We ran r2SCAN meta-GGA on Ir2Bi2O7 (space group Fd-3m) (face: (1 1 1), rich: O) and found that its E_surf of the energetically preferred (111) termination in the O-rich limit is 0.77 J m⁻² and its work function Φ of the lowest-energy (111) surface termination at the O-rich limit is 5.72 eV.